half-Heusler ScPdSb in F-43m / r2SCAN+rVV10 / average volume per atom: 21.1 Å³/atom
Mg7Ti in Fm-3m / PBE / average volume per atom: 21.9 Å³/atom
argutite (GeO2) / PBEsol / mass per unit volume: 6.143 g/cm^3 / mean NN distance: 1.885 Å / length of lattice vector a: 4.426 Å / lattice parameter c: 2.887 Å / mean bond length between the Ge site and its 6 nearest neighbours: 1.896 Å [observed: density = 6.2777 g/cm³ (rutile, 298 K, X-ray density), a = 4.397, c = 2.862 Å (rutile type)]
Cs3NbAl2Ge3 in P-62m / MS2 (remark: doubtful: it includes the strain energy of another functional's geometry) / E_form: 0.20 eV/atom
Ga4N2PAs in P3m1, uniaxial strain ∥ [0001]: +2.25% / LDA / average DOS within approximately ±0.2 eV of the Fermi level: 0.088 states/eV per atom / total energy per atom referenced to zero strain: 5.107 meV atom⁻¹ / σ (uniaxial, tension positive): 4.422 GPa
Mn2NiHgAl4 in Pmmm / r2SCAN / magnetic moment per atom: 0.71 μB per atom
NaBe2BO3F2 in R32 / revPBE+D3(BJ) / calculated smallest direct gap: 6.011 eV
Bi2Te2S, freestanding sheet, uniaxial ε = +2.4% along the shortest lattice translation / PBE / mean NN distance: 3.035 Å / thickness d from the bottommost to the topmost atom: 7.020 Å / min. Bi–1NN distance: 3.024 Å / maximum first-shell bond length around bismuth: 3.062 Å / in-plane strain perpendicular to the loading direction: -0.566 %
TaWCN in P4/mmm / LDA / average DOS within approximately ±0.2 eV of the Fermi level: 0.513 states/eV per atom / mean Fermi velocity ⟨v_F⟩: 6.462 10⁵ m/s
CoPd in P3m1, spins ferromagnetic / PBEsol / average DOS within approximately ±0.2 eV of the Fermi level: 1.151 states/eV per atom / spin polarization around the Fermi energy: -60.36 % / largest local spin magnetic moment μ_spin: 1.950 μ_B [observed: CoPd (phase not stated): ordered moment = 2 μB (for Co, neutron diffraction)]
Sc2SeTe2, freestanding sheet / HSE06 / calculated smallest direct gap: 1.954 eV
Cu2In2Bi in P3m1 / PBEsol / average volume per atom: 21.0 Å³/atom
TiTaNb2N4 in R-3m / MACE-MPA-0 (machine-learned potential) (remark: without LO-TO splitting) / highest phonon wavenumber at q = 0 (without LO–TO splitting): 529 cm^-1
PbSnAs2 in R3m / PBE+D3(BJ) (remark: doubtful: the gap is so narrow that the bands may be crossed or inverted) / calculated band gap: 0.12 eV
Sc2AgSn in F-43m / MACE-MPA-0 (machine-learned potential) / E_form: -0.12 eV/atom
W2MoGe3Si3 in Cm, -0.75% biaxial strain in the (001) plane / SevenNet-l3i5 (machine-learned potential) / average volume per atom: 14.4 Å³/atom
Cd5ZnO6 in P-3m1 / PBEsol+D3 / average volume per atom: 12.3 Å³/atom
RbKAl2H8 in Cmmm / SevenNet-0 (machine-learned potential) (remark: doubtful) / bulk modulus K: 29 GPa
CaMg2Bi2 in P-3m1 / HSE06@PBE / calculated band gap: 1.03 eV
BaSr2Ti3O9 in P-3m1, +1% (0001) biaxial strain, out-of-plane dimension fixed / r2SCAN (remark: doubtful) / orientationally averaged effective hole mass (harmonic average): 1.184 m_e
B2NP in P-3m1 / r2SCAN / calculated band gap: 0.00 eV
PbHgSSe in Pmm2, external pressure of 1.5 GPa / PBEsol / average DOS within approximately ±0.2 eV of the Fermi level: 0.225 states/eV per atom / mean Fermi velocity ⟨v_F⟩: 7.477 10⁵ m/s
CoPt3Al6 in P3m1 / EAM (force field) / average volume per atom: 15.9 Å³/atom
Pt8In2Te in P4/mmm / WC+SOC / average DOS within approximately ±0.4 eV of the Fermi level: 0.405 states/eV per atom
TiCrAlC in P63mc / PBE / average DOS within approximately ±0.4 eV of the Fermi level: 0.547 states/eV per atom
RbLiMgF4 in P4/mmm, at 4 GPa / LDA / average volume per atom: 12.9 Å³/atom
Cu3Au-type Pt3Sn, external pressure of 2.5 GPa / r2SCAN / average DOS within approximately ±0.2 eV of the Fermi level: 0.279 states/eV per atom / mean Fermi velocity ⟨v_F⟩: 3.287 10⁵ m/s / temperature of fusion (T_fus): 1416 K [observed: Pt3Sn (Pm-3m) at ambient pressure: melting point = 1365 °C (incongruent)]
MoSn4S10 in P-3m1, external pressure of 2 GPa / rVV10 / length of lattice vector a: 3.635 Å / lattice parameter c: 28.14 Å / mass per unit volume: 4.597 g/cm^3 / mean NN distance: 2.572 Å / min. Sn–1NN distance: 2.588 Å / maximum first-shell bond length around tin: 2.588 Å
CuAu-type PtNi, external pressure of 4 GPa / AM05 / lowest zone-center optical phonon frequency (negative if imaginary): 190.2 cm^-1
Cd4ZnSe5 in I-4m2, uniaxial strain ∥ [001]: +0.8% / r2SCAN / orientationally averaged effective hole mass (harmonic average): 0.239 m_e / total energy per atom referenced to zero strain: 0.165 meV atom⁻¹ / σ (uniaxial, tension positive): 0.262 GPa
CaSeO4 in Cmcm / r2SCAN / lowest zone-center optical phonon frequency (negative if imaginary): 47.51 cm^-1
HfZr3Se8 in P-4m2 / LDA / length of lattice vector a: 4.548 Å / lattice parameter c: 13.13 Å / mass per unit volume: 6.626 g/cm^3 / mean NN distance: 2.648 Å / min. Hf–1NN distance: 2.640 Å / maximum first-shell bond length around hafnium: 2.975 Å